Computed values

| Crystal | Symmetry | Theory | Magnetic moment [μB per atom] |
|---|---|---|---|
| LiGaGeSe4 | I-4 | r2SCAN meta-GGA | 0.00 |
| LiRbP | I4/mmm, #139 | r2SCAN+rVV10 | 0.00 |